Calculated properties

bare C54-phase TiSi2(001), surface Ti atom (bonded to 7 Si, and to O and C of the adsorbate; level with the adsorbate-free surface's top heavy atom; one of 2 alike) beside intact adsorbed W(CO)6, coverage 0.64 per nm² / r2SCAN ΔSCF on r2SCAN+rVV10 geometries (remark: its lab check passed, but had no case like this; the thin slab distorts; the surface is metastable, as it has a lower form; its calibration, in a metal, may not carry over; at best metastable, as a reacted form is lower) / core-level Ti 2p3/2 binding energy (from the Fermi level, calibrated to one measured line) 454.02 eV
gaseous trimethoxo(pentamethylcyclopentadienyl)titanium (Ti(C5Me5)(OMe)3), Ti atom (bonded to 3 O and 5 C), isolated molecule / HSE06 ΔSCF on r2SCAN+rVV10 geometries (remark: its calibration, in a metal, may not carry over; less sure for a transition metal in a compound) / core-level Ti 2p3/2 binding energy (from the vacuum level, calibrated to one measured line) 461.47 eV
clean TiN(100), surface Ti atom (bonded to 5 N, and to C of the adsorbate; 0.1 Å below the adsorbate-free surface's top heavy atom; one of 2 alike) beside the adsorbed product of the step RuCp2 → Ru(C5H5)* + C5H5*, coverage 0.86 per nm² / RPBE ΔSCF on r2SCAN+rVV10 geometries (remark: its lab check passed, but had no case like this; its calibration, in a metal, may not carry over; the product may have lower forms) / core-level Ti 2p3/2 binding energy (from the Fermi level, calibrated to one measured line) 454.91 eV
chlorinated rutile TiO2(110), with 2.6 terminal Cl and 2.6 bridging Cl per nm², surface Ti atom (bonded to 6 O; 2.3 Å below the surface's top heavy atom) / PBEsol ΔSCF on r2SCAN+rVV10 geometries (remark: its lab check passed, but had no case like this; its calibration, in a metal, may not carry over; less sure for a transition metal in a compound) / core-level Ti 2p3/2 binding energy (from the vacuum level, calibrated to one measured line) 463.40 eV
TiN(111)/m-HfO2(001)/TiN(111) stack, Ti atom (bonded to 3 N at 2.02 to 2.08 Å, 1 O at 2.18 Å and 1 Hf at 2.87 Å; in the electrode's outer plane) in a stack / PBEsol ΔSCF on r2SCAN geometries (remark: atoms' shifts narrowly missed their lab check; one small model of the interface) / core-level Ti 2p3/2 binding energy (from the Fermi level, calibrated to one measured line) 454.83 eV / core-level Ti 2p binding-energy shift (relative to the mean line inside the electrode) -0.81 eV / initial-state part of the Ti 2p shift (relative to the mean line inside the electrode) -0.78 eV / final-state (screening) part of the Ti 2p shift (relative to the mean line inside the electrode) -0.03 eV
monoclinic ZrO2(010) between TiN(001) electrodes with 5.5 more O per nm², Ti atom (bonded to 5 N at 1.96 to 2.16 Å and 1 O at 2.16 Å; bonded to the added O; 2.2 Å into the electrode from the electrode's outer plane) at O on N's site (4.3 Å into the electrode from the electrode's outer plane) in a stack / LAK ΔSCF on r2SCAN geometries (remark: atoms' shifts narrowly missed their lab check; one small model of the interface) / core-level Ti 2p3/2 binding energy (from the Fermi level, calibrated to one measured line) 455.23 eV / core-level Ti 2p binding-energy shift (relative to the mean line inside the electrode without the defect) 0.32 eV
O-covered Mo(110) (0.50 ML, threefold sites, 2×1), Ti atom (in Cl2Ti; bonded to 2 Cl, and to 2 O and Mo of the surface) of reacted TiCl4 (split into Cl2Ti (on Mo and O) and 2 × Cl (on Mo)), coverage 0.89 per nm² / RPBE ΔSCF on r2SCAN+rVV10 geometries (remark: its lab check passed, but had no case like this; its calibration, in a metal, may not carry over; other products may be lower; less sure for a transition metal in a compound) / core-level Ti 2p3/2 binding energy (from the Fermi level, calibrated to one measured line) 455.48 eV
0.25 ML O(hcp)/Ru(0001)-(2×2), Ti atom (bonded to 4 I, and to O and 2 Ru of the surface) of intact adsorbed TiI4, coverage 0.99 per nm² / PBEsol ΔSCF on r2SCAN+rVV10 geometries (remark: its lab check passed, but had no case like this; partly dissociated, with a bond stretched by over 18%; its calibration, in a metal, may not carry over; at best metastable, as a reacted form is lower; a bond of the surface opens; less sure for a transition metal in a compound) / core-level Ti 2p3/2 binding energy (from the Fermi level, calibrated to one measured line) 454.82 eV
a-SiO2 (4.1 OH/nm²), Ti atom (bonded to 4 O, and to O of the surface) of intact adsorbed Ti(OMe)4, coverage 0.69 per nm² / HSE06 ΔSCF on r2SCAN+rVV10 geometries (remark: its lab check passed, but had no case like this; one small patch, and a learned potential made the glass; the surface is metastable, as it has a lower form; its calibration, in a metal, may not carry over; less sure for a transition metal in a compound) / core-level Ti 2p3/2 binding energy (from the vacuum level of the adsorbate-free surface, calibrated to one measured line) 463.49 eV
junction of amorphous HfO2 and amorphous SiO2 between TiN(001) slabs with its oxygen content raised by 1.7 atoms per square nanometer, Ti atom (bonded to 5 N at 2.02 to 2.16 Å and 1 F at 2.23 Å; bonded to the added F; in the electrode's outer plane against the amorphous SiO2) at F on O's site (2.1 Å into the amorphous SiO2 from the electrode's outer plane) in a stack / LAK ΔSCF on r2SCAN geometries (remark: atoms' shifts narrowly missed their lab check; one small model of the interface) / core-level Ti 2p3/2 binding energy (from the Fermi level, calibrated to one measured line) 455.30 eV / core-level Ti 2p binding-energy shift (relative to the mean line inside the electrode without the defect) 0.30 eV
orthorhombic-phase Hf0.5Zr0.5O2 with TiN(111) top and bottom electrodes, Ti atom (bonded to 4 N at 2.07 to 2.13 Å and 1 O at 2.19 Å; bonded to the added N; in the electrode's outer plane that the polarization points away from) at N on O's site (1.4 Å outside the electrode's outer plane that the polarization points away from) in a stack / PBEsol ΔSCF on r2SCAN geometries (remark: atoms' shifts narrowly missed their lab check; one small model of the interface; the stack's own moments are left out) / core-level Ti 2p3/2 binding energy (from the Fermi level, calibrated to one measured line) 455.35 eV / core-level Ti 2p binding-energy shift (relative to the mean line inside the electrode without the defect) -0.21 eV / initial-state part of the Ti 2p shift (relative to the mean line inside the electrode without the defect) -0.17 eV / final-state (screening) part of the Ti 2p shift (relative to the mean line inside the electrode without the defect) -0.04 eV
amorphous Al2O3 between TiN(001) electrodes with 5.2 more O per nm², mean line of the regular Ti atoms inside the electrode in a stack / LAK ΔSCF on r2SCAN geometries (remark: one small model of the interface; the stack has a lower, rebuilt form) / core-level Ti 2p3/2 binding energy (from the Fermi level, calibrated to one measured line) 454.91 eV